Calculated properties

monoclinic BiSb3S4Te2 in Cm, no. 8 / r2SCAN+D3(BJ) / mean electron effective mass 0.50 electron masses
monoclinic La2ScIn3Te6 in Cm, no. 8 / r2SCAN (remark: doubtful) / mean electron effective mass 0.60 electron masses
tetragonal Cs2CuAuBr6 in I4/mmm, no. 139 / PBEsol (remark: doubtful: two programs disagree under PBEsol) / mean electron effective mass 0.28 electron masses
monoclinic Zr4Se3S5 in Cm, no. 8 / vdW-DF2 / mean electron effective mass 0.52 electron masses
tetragonal lithium thioindate (LiInS2) in P-4m2, no. 115 / LDA / mean electron effective mass 0.22 electron masses
rhombohedral cesium hexafluoroosmate(V) (CsOsF6) in R-3m, no. 166 / r2SCAN+rVV10 / mean electron effective mass 4.95 electron masses
tetragonal Cd2ZnSeTe2 in I-4m2, no. 119 / HISS / mean electron effective mass 0.12 electron masses
tetragonal Zr2GeSnO8 in I-4, no. 82 / r2SCAN (remark: doubtful) / mean electron effective mass 0.68 electron masses
MgZn2CdS2Se2 in Pm / r2SCAN / mean electron effective mass 0.17 electron masses
trigonal Mg2Hg2SSe3 in P3m1, no. 156 / r2SCAN+D3(BJ) / mean electron effective mass 0.10 electron masses
orthorhombic CdBeSSe in Pmn21, no. 31 / HLE16 / mean electron effective mass 0.30 electron masses
orthorhombic AgAuCuTaTe4 in P222, no. 16 / r2SCAN+SOC / mean electron effective mass 1.04 electron masses
CdSbSe3 in R-3 / mBEEF / mean electron effective mass 0.17 electron masses
rock-salt strontium oxide in Fm-3m, no. 225, at 4 GPa / AM05 / mean electron effective mass 0.50 electron masses [experiment: SrO (Fm-3m) at ambient pressure: electron mass = 0.77 m_e (polaron, Hall mobility)]
Be4Se3O in P-43m / WC / mean electron effective mass 0.37 electron masses
tetragonal Zn4S2SeTe in I-42m, no. 121 / vdW-DF-C09 / mean electron effective mass 0.12 electron masses
rhombohedral BiSb3STe5 in R3m, no. 160 / rVV10 (remark: doubtful: the gap is so narrow that the bands may be inverted) / mean electron effective mass 0.25 electron masses
trigonal Zn6SSe2Te3 in P3m1, no. 156 / r2SCAN / mean electron effective mass 0.15 electron masses
HfTi3Se8 in P1 / MS0 / mean electron effective mass 0.92 electron masses
tetragonal magnesium tin nitride (MgSnN2) in I-42d, no. 122 / LDA / mean electron effective mass 0.14 electron masses
orthorhombic Ca3SeC3 in Cmmm, no. 65 / PBEsol+D4 / mean electron effective mass 0.36 electron masses
tetragonal Sb2O2Se in I4/mmm, no. 139 / HSE06 / mean electron effective mass 0.20 electron masses
hexagonal Y2TeSeH2 in P-6m2, no. 187 / r2SCAN / mean electron effective mass 0.25 electron masses
trigonal SrAg2Se2 in P-3m1, no. 164 / PBEsol / mean electron effective mass 0.07 electron masses